pseudomorphic Mo on bare cubic TaN(100), 1 monolayer / r²SCAN+rVV10 (remark: depends on the slab's thickness, as the crystal is unstable; includes a change of the substrate itself; a soft, vacancy-free slab, unlike the real crystal) / net Bader charge per atom of the first layer 0.07 e / d-band center (εd) of the topmost layer relative to EF 0.03 eV
coherently strained Al film on bare cubic TaN(100), 2 ML thick / r²SCAN+rVV10 (remark: includes a change of the substrate itself; a soft, vacancy-free slab, unlike the real crystal) / net Bader charge per atom of the first layer 0.53 e